Calculated properties

Formula & Space group & Theory & Remark & Result \\
\hline
Hf2Ti3O10 & R-3m & r2SCAN+rVV10 & - & theoretical band gap 1.88 eV \\
MgZnTi2O6 & Cm & rigid-ion Morse (force field) & doubtful: it relaxed to a cell whose proportions differ from the given one's by over 8% & volume 11.4 Å³ per atom \\